Calculations on the point defect Ge_Ti in Ti2N [P4_2/mnm] with optB86b-vdW on r²SCAN geometries (remark: not checked against measurements) yield a defect formation energy of dissolved Ge, chemical potentials fixed by bulk Ge and bulk Ti of 3.52 eV.
With PBEsol on r²SCAN geometries, we obtain for an extra Mo atom in amorphous La2O3 (charge +3, Fermi level at mid-gap, mean over cells' lowest sites) (remark: not checked against measurements; a learned potential made the glass; the glass settled further in some cells; this method may prefer other sites) a solution energy with bulk molybdenum as the reference state of 1.09 eV and a solution energy relative to a free Mo atom of -6.03 eV.
Calculations on one Kr atom in SiO2 in non-crystalline form (lowest-energy interstitial site of one cell, centre 3.05 Å from the nearest pristine host atom, shortest contact with the host Kr···O 3.13 Å) with r²SCAN on r²SCAN+rVV10 geometries (remark: not checked against measurements; a learned potential made the glass) yield a solution energy E_sol (gas-phase reference, negative = bound) of 0.08 eV.
Calculations on the point defect Co_Hf in HfN [Fm-3m] (chemical potentials bounded by the elemental phases or spontaneous vacancy formation, competing compounds not considered) with RPBE on r²SCAN geometries (remark: not checked against measurements) yield an E_sol(Co), Hf-rich, μ_Co = E_bulk(Co) of 2.64 eV and an E_sol(Co), N-rich, μ_Co = E_bulk(Co) of 1.87 eV.
Calculations on the point defect Co_Ti in Ti2CN [I4_1/amd] (alloy with an ordered atomic arrangement) with PBEsol on r²SCAN geometries (remark: not checked against measurements) yield a defect formation energy of dissolved Co, chemical potentials fixed by bulk Co and bulk Ti of 4.68 eV.
Calculations on the point defect O_i in Mo3Si [Pm-3n] (lowest-energy site, O coordinated by 1 Si and 3 Mo, relative to gas-phase O2) with r2SCAN (remark: not checked against measurements) yield a solution energy E_sol excluding zero-point energy of 0.59 eV and a heat of solution with zero-point correction of 0.65 eV.
With rev-vdW-DF2 on r²SCAN+rVV10 geometries, we obtain for one Kr atom in HfSiO4 in non-crystalline form (lowest-energy interstitial site of one cell, centre 2.59 Å from the nearest pristine host atom, shortest contact with the host Kr···O 2.82 Å) (remark: not checked against measurements; a learned potential made the glass) a solution energy E_sol (gas-phase reference, negative = bound) of 0.33 eV.
With PBEsol on rescaled r²SCAN geometries, we obtain for the point defect F_i in WN [Pm-3m] (minimum-energy configuration, F_N plus kicked-out N, F coordination 4 W + 1 N, off-lattice host N, μ_F from HF (reactant) and H2 (product)) (remark: not checked against measurements; the lowest interstitial has a host atom off its site, which may take a high barrier to reach; in the undisturbed crystal it would dissolve less, bind to vacancies much more strongly and perhaps move faster) a solution energy E_sol excluding zero-point energy of 2.08 eV and a zero-point-corrected dissolution energy (zero-point term from r²SCAN) of 2.03 eV.
Calculations on the point defect N_i in RuAl [Pm-3m] (lowest-energy site, N coordinated by 2 Al and 4 Ru, N from NH3 with H2 as by-product) with PBEsol on rescaled r²SCAN geometries (remark: not checked against measurements) yield a solution energy E_sol excluding zero-point energy of 1.62 eV and a zero-point-corrected dissolution energy (zero-point term from r²SCAN) of 1.22 eV.
With PBEsol on r²SCAN geometries, we obtain for an extra Ru atom in amorphous HfO2 (charge +1, Fermi level at mid-gap, mean over cells' lowest sites) (remark: not checked against measurements; a learned potential made the glass) a solution energy with bulk ruthenium as the reference state of 3.06 eV and a solution energy relative to a free Ru atom of -4.71 eV.
With RPBE on r²SCAN geometries, we obtain for the point defect Al_N in Ta4N3 [I4/mmm] (chemically ordered alloy, lowest inequivalent site, X-rich limits defined by the pure elements or by vacancies becoming spontaneous, ignoring other phases) (remark: not checked against measurements) an E_sol(Al), Ta-rich, μ_Al = E_bulk(Al) of 5.47 eV and an E_sol(Al), N-rich, μ_Al = E_bulk(Al) of 5.59 eV.
With PBEsol on r²SCAN geometries, we obtain for the point defect Ru_i in TiAlN2 [I4_1/amd] (alloy with an ordered atomic arrangement) (remark: not checked against measurements) an impurity formation energy of Ru with μ_Ru = E_bulk(Ru) of 9.16 eV.
Calculations on I bound to a monovacancy in W [Im-3m] (I coordinated by 14 W, vacancy formation energy included, I referenced to gas-phase I2) with PBEsol on rescaled r²SCAN geometries (remark: not checked against measurements) yield a solution energy E_sol excluding zero-point energy of 4.30 eV and a zero-point-corrected dissolution energy (zero-point term from r²SCAN) of 4.32 eV.
With r2SCAN, we obtain for one Ru interstitial in phosphorus-doped silica glass with one P per eight Si (defect charge -1, E_F at mid-gap, mean over cells (lowest-energy site in each)) (remark: not checked against measurements; the glass is a bond-switching model) a solution energy with bulk ruthenium as the reference state of 5.22 eV and a solution energy relative to a free Ru atom of -1.05 eV.
With PBEsol on r²SCAN geometries, we obtain for the point defect Co_B in TaB2 [P6/mmm] (remark: not checked against measurements) a defect formation energy of dissolved Co, chemical potentials fixed by bulk Co and bulk B of -0.55 eV.
With r²SCAN+rVV10, we obtain for one NH3 molecule in bridged organosilica glass (SiCOH) with 25% CH2 and 75% O bridges (simulated as Si32C16O48H32) (most stable location in one simulation box, center-to-nearest-atom distance in undisturbed glass: 2.22 Å, shortest H···H contact: 2.28 Å) (remark: not checked against measurements; the glass is a bond-switching model) a solution energy E_sol (gas-phase reference, negative = bound) of -0.49 eV and a solution-energy zero-point correction ΔE_ZPE of 0.06 eV.